Computed values

## W$_4$HfC$_5$ (P6$_3$/mmc, #194)
r2SCAN meta-GGA results
ΔH$_f$: -0.16 eV/atom

## NaPt3Pb2 (P63/mmc)
r²SCAN+rVV10 results
ΔH$_f$: -0.20 eV/atom

## HgSrF$_3$ (P$\bar{3}$m1, #164)
r2SCAN meta-GGA results
ΔH$_f$: -3.05 eV/atom

## VScCl$_2$F$_4$ (P1, #1)
r²SCAN+U results
ΔH$_f$: -3.07 eV/atom

## IrCaSb (P$\bar{6}$2m, #189)
r2SCAN meta-GGA results
ΔH$_f$: -0.69 eV/atom

## NiCaCs$_2$Cl$_6$ (P$\bar{6}$m2, #187)
r2SCAN meta-GGA results
ΔH$_f$: -2.09 eV/atom

## Nb2PdB6 (P6/mmm)
r2SCAN meta-GGA results
ΔH$_f$: -0.36 eV/atom

## ferropseudobrookite (ferrous dititanate)
DFT (PBE) results
ΔH$_f$: -2.52 eV/atom

## AlIr$_2$Y$_6$ (Immm, #71)
DFT (PBE) results
ΔH$_f$: -0.58 eV/atom

## Ta$_4$LuB$_4$ (Immm, #71)
DFT (PBE) results
ΔH$_f$: -0.59 eV/atom

## MnCu$_3$Pb$_4$O$_{12}$ (R3, #146)
r2SCAN meta-GGA results
ΔH$_f$: -1.03 eV/atom

## Ir$_3$NiRe$_2$ (P$\bar{6}$2m, #189)
r2SCAN meta-GGA results
ΔH$_f$: -0.14 eV/atom

## chalcopyrite ZnSiSb$_2$
r2SCAN meta-GGA results
ΔH$_f$: -0.03 eV/atom

## Be$_3$MgKF$_9$ (R3, #146)
r2SCAN meta-GGA results
ΔH$_f$: -3.54 eV/atom

## ZnLi$_2$SiS$_4$ (Pc, #7)
r2SCAN meta-GGA results
ΔH$_f$: -1.18 eV/atom

## Ni$_8$As (I4/mmm, #139)
DFT (PBE) results
ΔH$_f$: -0.06 eV/atom

## ZrEuSiO$_5$ (C2/c, #15)
r2SCAN meta-GGA results
ΔH$_f$: -3.40 eV/atom

## wurtzite-derived zinc antimony nitride
HSE06 hybrid DFT results
ΔH$_f$: 0.12 eV/atom

## MnMgS$_2$ (P222$_1$, #17)
r2SCAN meta-GGA results
ΔH$_f$: -1.35 eV/atom

## AuLi$_5$O$_4$ (I$\bar{4}$, #82)
r2SCAN meta-GGA results
ΔH$_f$: -1.61 eV/atom

## thallium cadmium trifluoride (I4/mcm, #140)
r²SCAN+rVV10 results
ΔH$_f$: -2.28 eV/atom

## MoTaBa$_2$O$_6$ (P6$_3$/mmc, #194), spin polarisation off
r2SCAN meta-GGA results
ΔH$_f$: -2.90 eV/atom

## AgCuRb$_2$C$_4$ (I4/mmm, #139)
r2SCAN meta-GGA results
ΔH$_f$: 0.28 eV/atom

## BaRuO4 (I41/a)
r²SCAN+rVV10 results
ΔH$_f$: -1.83 eV/atom

## Mn$_2$VSb$_3$ (P6$_3$/mcm, #193)
r2SCAN meta-GGA results
ΔH$_f$: -0.23 eV/atom

## Fe$_4$Mn$_2$GeSi (R$\bar{3}$m, #166)
r2SCAN meta-GGA results
ΔH$_f$: -0.08 eV/atom

## AuLaSi (Imma, #74)
r2SCAN meta-GGA results
ΔH$_f$: -0.87 eV/atom

## strontium hydride fluoride (P4/nmm, #129)
r2SCAN meta-GGA results
ΔH$_f$: -2.40 eV/atom

## TaVMn (Amm2)
r2SCAN meta-GGA results
ΔH$_f$: -0.15 eV/atom

## MnTaN2 (R-3m)
r2SCAN meta-GGA results
ΔH$_f$: -0.88 eV/atom

## Tl2GeF6 (Fm-3m)
r²SCAN+rVV10 results
ΔH$_f$: -2.48 eV/atom

## CrBaSe$_2$ (Pnma, #62)
DFT (PBE) results
ΔH$_f$: -1.18 eV/atom